Computed values

MgAl2Ge2 (P-3m1) | DFT (r2SCAN) | theoretical density 3.78 g/cm^3 | energy relative to the most stable decomposition products -25 meV atom⁻¹ | cohesive energy 3.46 eV/atom | density of states at the Fermi level 0.09 per eV per atom
Cu6P (P4/mmm) | DFT (r2SCAN) | theoretical density 7.93 g/cm^3 | energy relative to the most stable decomposition products 54 meV atom⁻¹ | cohesive energy 3.82 eV/atom | density of states at the Fermi level 0.34 per eV per atom
YSn3Sb4 (Pm-3m) | DFT-PBE | theoretical density 6.39 g/cm^3 | energy relative to the most stable decomposition products 86 meV atom⁻¹ | cohesive energy 3.27 eV/atom | density of states at the Fermi level 0.60 per eV per atom
Ba4CdSi6 (P-6m2) | DFT-PBE | theoretical density 4.31 g/cm^3 | energy relative to the most stable decomposition products 31 meV atom⁻¹ | cohesive energy 3.61 eV/atom | density of states at the Fermi level 0.38 per eV per atom
Cs2PdCl4F (Cmmm) | DFT (r2SCAN) | theoretical density 3.54 g/cm^3 | energy relative to the most stable decomposition products 20 meV atom⁻¹ | cohesive energy 3.14 eV/atom
Ti2NbIn (P4/mmm) | r2SCAN+rVV10 | theoretical density 6.93 g/cm^3 | cohesive energy 5.02 eV/atom | density of states at the Fermi level 0.857 per eV per atom
BaCuBr3 (Cc) | r2SCAN+rVV10 | theoretical density 4.93 g/cm^3 | energy relative to the most stable decomposition products 51 meV atom⁻¹ | cohesive energy 3.79 eV/atom
Be(N3)Cl (C2/m) | r2SCAN+rVV10 | theoretical density 1.84 g/cm^3 | energy relative to the most stable decomposition products 320 meV atom⁻¹ | cohesive energy 4.34 eV/atom
Ac2RhTl4In4 (P4/mmm) | DFT (r2SCAN) | theoretical density 10.04 g/cm^3 | energy relative to the most stable decomposition products 6 meV atom⁻¹ | cohesive energy 3.21 eV/atom | density of states at the Fermi level 0.39 per eV per atom
Ag3AuI4 (P-42m) | r2SCAN+D4 | theoretical density 6.84 g/cm^3 | energy relative to the most stable decomposition products 46 meV atom⁻¹
HoPd5Ge (P4/mmm) | DFT (r2SCAN) | theoretical density 10.84 g/cm^3 | energy relative to the most stable decomposition products 107 meV atom⁻¹ | density of states at the Fermi level 0.19 per eV per atom
RbCaAg2Te4 (I4mm) | r2SCAN+rVV10 | theoretical density 5.99 g/cm^3 | energy relative to the most stable decomposition products 29 meV atom⁻¹ | cohesive energy 3.20 eV/atom | density of states at the Fermi level 0.24 per eV per atom
Na5Ba2O (I-4m2) | r2SCAN+rVV10 | theoretical density 2.18 g/cm^3 | cohesive energy 2.29 eV/atom
alpha-cadmium uranate | r2SCAN+D4 | theoretical density 9.18 g/cm^3 | energy relative to the most stable decomposition products 6 meV atom⁻¹
Mg4NiGeH4 (P-42m) | r2SCAN+rVV10 | theoretical density 2.94 g/cm^3 | energy relative to the most stable decomposition products 43 meV atom⁻¹ | cohesive energy 2.83 eV/atom | density of states at the Fermi level 0.03 per eV per atom
Ni2BeP2 (I4/mmm) | DFT (r2SCAN) | theoretical density 5.07 g/cm^3 | cohesive energy 4.03 eV/atom | density of states at the Fermi level 0.379 per eV per atom